DFT results

[rev-vdW-DF2//r2SCAN+rVV10] hydroxylated (101) surface of α-cristobalite SiO2, 4.9 OH nm⁻², all single silanols, reaction O-MoCl4* + H2O + H2O → O-MoCl3(OH)* + HCl + H2O (co-reactant's ligand exchange; following O-H* + MoCl5 → O-MoCl4* + HCl; the grafted Mo is bonded to one O of the surface), lateral cell area of 1.63 nm² (remark: not checked against measurements): energy of co-adsorbing both molecules ahead of reaction (negative when bound) = -1.31 eV, energy of reaction between isolated reactants and isolated products = 0.11 eV, energy of the adsorbed products relative to the separated reactants, before desorption = -0.71 eV, total desorption energy for the two gaseous byproducts = 0.82 eV
[r2SCAN+rVV10] β-Si3N4(0001) with 6.0 NH2 and 6.0 NH per nm², etch step (*N)SiF3 + HF(g) + NH3(g) → *NH + NH3(g) + SiF4(g) (HF breaking the last Si-N back bond, with NH3 as the proton's relay; once the site has reacted with 2 HF; the site also has a dative bond), 1.50 nm² cell (remark: not checked against measurements; the reference surface relaxed to a lower form): joint adsorption energy of both molecules prior to reaction, with negative values for bound states = -1.36 eV, E_rxn, isolated reactants to isolated products = -0.58 eV, ΔE from separated reactants to adsorbed products, prior to desorption = -1.99 eV, ΔE_des for both gaseous products = 1.41 eV
[HSE06-D3(BJ)//r2SCAN+rVV10] Si(111) with one H on each top Si atom, etch step (*Si)SiH(OH)2 + HF(g) + H2O(g) → *SiH + H2O(g) + SiHF(OH)2(g) (HF breaking the last Si-Si back bond, with H2O as the proton's relay), A = 1.15 nm² per surface cell (remark: not checked against measurements): joint adsorption energy of both molecules prior to reaction, with negative values for bound states = -1.03 eV, E_rxn, isolated reactants to isolated products = -1.12 eV, ΔE from separated reactants to adsorbed products, prior to desorption = -1.68 eV, ΔE_des for both gaseous products = 0.56 eV
[rev-vdW-DF2//r2SCAN+rVV10] hydroxylated anatase TiO2(001) surface with 4.7 terminal OH per square nanometre, etch step *Ti + *OH + HCl(g) + H2O(g) → *Ti-Cl + H2O(g) + H2O(g) (HCl turning OH into H2O, with H2O as the proton's relay), A = 1.28 nm² per surface cell (remark: not checked against measurements): joint adsorption energy of both molecules prior to reaction, with negative values for bound states = -1.10 eV, E_rxn, isolated reactants to isolated products = -0.05 eV, ΔE from separated reactants to adsorbed products, prior to desorption = -1.35 eV, ΔE_des for both gaseous products = 1.30 eV